First-principles data

PBEsol predicts that a neutral Cd interstitial in rhombohedral Cd4SSeTe2 [R3m] (32-atom host supercell) (remark: doubtful) has a net spin magnetization integrated over the cell of 0.197 μB and a largest local spin magnetic moment μ_spin of 0.041 μB.
PBEsol gives a neutral Al vacancy (site 3 of 3) in rhombohedral ScAl3O6 [R3] (40-atom host supercell) a net spin magnetization integrated over the cell of 3 μB and a largest local spin magnetic moment μ_spin of 0.361 μB.
PBE+U gives a neutral vanadium-on-Hf antisite defect (site 2 of 2) in triclinic Hf2TiVO8 [P1] (36-atom host supercell) a net spin magnetization integrated over the cell of 4 μB and a largest local spin magnetic moment μ_spin of 1.058 μB.
PW91 predicts that N substituting for O (4-fold site) in Li2GeO3 [Cmc21] (1 in 18) has a net spin magnetization integrated over the cell of 1 μB and a largest local spin magnetic moment μ_spin of 0.747 μB.
PBEsol predicts that N substituting for O in BCT-zinc oxide (+3% biaxial strain in the (001) plane, 1/16 doping) (remark: doubtful) has a net spin magnetization integrated over the cell of 0.908 μB.
LDA predicts that Ge substituting for Ga in chalcopyrite lithium gallium telluride (1/10 substitution) has a net spin magnetization integrated over the cell of 0.968 μB and a largest local spin magnetic moment μ_spin of 0.124 μB.
PBEsol gives a neutral Cs vacancy in vacancy-ordered double perovskite cesium chloroplatinate (36-atom host supercell) (remark: doubtful) a net spin magnetization integrated over the cell of 0.998 μB.
revPBE gives As substituting for O (site 2 of 2) in hexagonal SiO2 (silica) [P6322] (1/24 substitution) a net spin magnetization integrated over the cell of 1 μB and a largest local spin magnetic moment μ_spin of 0.844 μB.
PBEsol+D3(BJ) gives Bi substituting for Sn (site 2 of 2) in orthorhombic Sn2GeSiO8 [Pmmm] (1/8 substitution) (remark: doubtful) a net spin magnetization integrated over the cell of 0.095 μB and a largest local spin magnetic moment μ_spin of 0.017 μB.
PBE predicts that a neutral Ga vacancy (site 1 of 3) in rhombohedral Ga3AlO6 [R3] (40-atom host supercell) has a net spin magnetization integrated over the cell of 2.999 μB and a largest local spin magnetic moment μ_spin of 0.408 μB.
PBEsol gives a neutral Zn vacancy (site 1 of 2) in MgZn4O5 [Imm2] (30-atom cell) (remark: doubtful: the moment doesn't fit the electron count, so bands are partly filled on this k-mesh) a net spin magnetization integrated over the cell of 1.76 μB and a largest local spin magnetic moment μ_spin of 0.242 μB.
PBE predicts that a neutral K vacancy in NaKCl2 [R-3m] (28-atom cell) has a net spin magnetization integrated over the cell of 1 μB and a largest local spin magnetic moment μ_spin of 0.057 μB.
PBEsol predicts that a neutral In vacancy (site 2 of 3) in In3AlO6 [R3] (40-atom cell) has a net spin magnetization integrated over the cell of 3 μB and a largest local spin magnetic moment μ_spin of 0.488 μB.
PBEsol predicts that a neutral Sb vacancy in trigonal In3P2Sb [P3m1] (24-atom host supercell) (remark: doubtful) has a net spin magnetization integrated over the cell of 0.441 μB and a largest local spin magnetic moment μ_spin of 0.045 μB.
PBEsol gives a neutral Sc vacancy in cubic ScIn3N4 [Pm-3m] (32-atom host supercell) a net spin magnetization integrated over the cell of 1.076 μB and a largest local spin magnetic moment μ_spin of 0.090 μB.
vdW-DF-C09 gives Li substituting for Mg (site 1 of 2) in rhombohedral Mg2TiGeO6 [R3] (1/8 substitution) (remark: doubtful) a net spin magnetization integrated over the cell of 0.946 μB and a largest local spin magnetic moment μ_spin of 0.092 μB.
LDA gives Pb substituting for In (next to 1 In and 3 Se) in trigonal In3GaTe2Se2 [P3m1] (1/12 substitution) (remark: doubtful) a net spin magnetization integrated over the cell of 0.367 μB and a largest local spin magnetic moment μ_spin of 0.032 μB.
r2SCAN gives V substituting for Zr (site 3 of 3) in ZrSiC2 [P3m1] (16.7% V) (remark: doubtful: the moment doesn't fit the electron count, so bands are partly filled on this k-mesh) a net spin magnetization integrated over the cell of 0.755 μB and a largest local spin magnetic moment μ_spin of 0.702 μB.
PBE gives a neutral As vacancy (site 4 of 6) in AlB5As6 [Pm] (24-atom cell) (remark: doubtful: the moment doesn't fit the electron count, so bands are partly filled on this k-mesh) a net spin magnetization integrated over the cell of 0.536 μB and a largest local spin magnetic moment μ_spin of 0.036 μB.
rev-vdW-DF2 gives Cr substituting for W in NbWSe2Te2 [P-6m2] (1 in 4) a net spin magnetization integrated over the cell of 0.238 μB and a largest local spin magnetic moment μ_spin of 0.375 μB.
revPBE predicts that Sn substituting for Nb in cubic TiNbCo4 [F-43m] (1/4 substitution) (remark: doubtful) has a net spin magnetization integrated over the cell of 7.057 μB.
r2SCAN gives S substituting for P (next to 3 Al and 1 P) in rhombohedral GaAlP2 [R3m] (1/14 substitution) a net spin magnetization integrated over the cell of 1 μB and a largest local spin magnetic moment μ_spin of 0.284 μB.
RPBE predicts that a neutral K vacancy in rhombohedral KBe2BO3F2 [R32] (36-atom host supercell) has a net spin magnetization integrated over the cell of 1.002 μB and a largest local spin magnetic moment μ_spin of 0.074 μB.
PBEsol gives a neutral Sc vacancy in ScAlN2 [P-4m2] (32-atom cell) a net spin magnetization integrated over the cell of 3 μB and a largest local spin magnetic moment μ_spin of 0.449 μB.
PBEsol gives Pb substituting for Na (7-fold site) in Na4MnFeCl8 [P2/m] (12.5% Pb) a net spin magnetization integrated over the cell of 17 μB and a largest local spin magnetic moment μ_spin of 4.266 μB.
PBE predicts that vanadium substituting for Hf in a sheet of HfNCl (hafnium nitride chloride) (1/8 substitution) has a net spin magnetization integrated over the cell of 1 μB and a largest local spin magnetic moment μ_spin of 0.955 μB.
PBEsol predicts that a neutral In interstitial in InGa2Al3N6 [P3m1] (36-atom cell) (remark: doubtful: the moment doesn't fit the electron count, so bands are partly filled on this k-mesh) has a net spin magnetization integrated over the cell of 0.505 μB and a largest local spin magnetic moment μ_spin of 0.088 μB.
mBJ gives N substituting for O in scheelite-type sodium perrhenate (12.5% N doping) a net spin magnetization integrated over the cell of 1 μB and a largest local spin magnetic moment μ_spin of 0.572 μB.
PBEsol gives Ti substituting for Sb (next to 2 S, 2 Se and 1 Te) in monoclinic AsSb3STe2Se3 [Cm] (1/9 substitution) a net spin magnetization integrated over the cell of 0.932 μB and a largest local spin magnetic moment μ_spin of 0.554 μB.
r2SCAN predicts that F substituting for O in scheelite-type calcium selenate (1/16 substitution) has a net spin magnetization integrated over the cell of 1 μB and a largest local spin magnetic moment μ_spin of 0.171 μB.
LDA gives a neutral Ge vacancy (site 5 of 11) in triclinic Ge11Si [P1] (24-atom host supercell) a net spin magnetization integrated over the cell of 0.000 μB and a largest local spin magnetic moment μ_spin of 0.000 μB.
PBEsol+D3 predicts that B substituting for Si in tetragonal GeSiO4 [I-4] (1/5 substitution) has a net spin magnetization integrated over the cell of 1 μB and a largest local spin magnetic moment μ_spin of 0.241 μB.